Simulation summary

crystal	symmetry	measured	theory	result
Sr2NiSiO5	P4/mmm	-	r2SCAN, quasi-harmonic to first order	direction-averaged linear expansion coefficient αL(300 K) computed with the r2SCAN functional 10.6 ×10⁻⁶ K⁻¹; mean linear CTE (300–1000 K, r2SCAN) 12.4 ×10⁻⁶ K⁻¹; mode-averaged Grüneisen parameter at room temperature calculated with the r²SCAN functional 1.89; (∂P/∂T)_V at room temperature (r2SCAN) 5.46 MPa/K
ThMnSbN	P4/nmm	-	r2SCAN+rVV10, quasi-harmonic to first order	direction-averaged linear expansion coefficient αL(300 K) computed with the r2SCAN functional 9.3 ×10⁻⁶ K⁻¹; mean linear CTE (300–1000 K, r2SCAN) 9.8 ×10⁻⁶ K⁻¹; mode-averaged Grüneisen parameter at room temperature calculated with the r²SCAN functional 1.14
HgPtCl6	R-3, No. 148	-	r2SCAN+rVV10, quasi-harmonic to first order	direction-averaged linear expansion coefficient αL(300 K) computed with the r2SCAN functional 16.7 ×10⁻⁶ K⁻¹; mean linear CTE (300–1000 K, r2SCAN) 17.4 ×10⁻⁶ K⁻¹; mode-averaged Grüneisen parameter at room temperature calculated with the r²SCAN functional 1.14
HfP2	Pnma, No. 62	-	r2SCAN+rVV10, quasi-harmonic to first order	direction-averaged linear expansion coefficient αL(300 K) computed with the r2SCAN functional 7.8 ×10⁻⁶ K⁻¹; mean linear CTE (300–1000 K, r2SCAN) 8.4 ×10⁻⁶ K⁻¹; mode-averaged Grüneisen parameter at room temperature calculated with the r²SCAN functional 1.42; (∂P/∂T)_V at room temperature (r2SCAN) 3.22 MPa/K
LiVF3	R32, No. 155	-	r2SCAN+rVV10, quasi-harmonic to first order	direction-averaged linear expansion coefficient αL(300 K) computed with the r2SCAN functional 20.7 ×10⁻⁶ K⁻¹; mode-averaged Grüneisen parameter at room temperature calculated with the r²SCAN functional 1.34
LiF	-	linear thermal expansion coefficient 34 10⁻⁶/K (from volume expansion, one third of beta), Grüneisen parameter 1.58 (283 K)	r2SCAN, quasi-harmonic to first order	direction-averaged linear expansion coefficient αL(300 K) computed with the r2SCAN functional 34.0 ×10⁻⁶ K⁻¹; mode-averaged Grüneisen parameter at room temperature calculated with the r²SCAN functional 1.74; (∂P/∂T)_V at room temperature (r2SCAN) 7.21 MPa/K
Ru4Pt4Sb	Cmmm, No. 65	-	r2SCAN, quasi-harmonic to first order	direction-averaged linear expansion coefficient αL(300 K) computed with the r2SCAN functional 8.3 ×10⁻⁶ K⁻¹; mean linear CTE (300–1000 K, r2SCAN) 8.7 ×10⁻⁶ K⁻¹; mode-averaged Grüneisen parameter at room temperature calculated with the r²SCAN functional 2.24; (∂P/∂T)_V at room temperature (r2SCAN) 5.68 MPa/K